Calculated properties

| formula | symmetry | theory | Y–neighbour distance averaged over the 2 closest atoms [Å] | Lu–neighbour distance averaged over the 2 closest atoms [Å] |
|---|---|---|---|---|
| YLu2F3Br6 | C2/m | r²SCAN+D3(BJ) | 2.154 | 2.117 |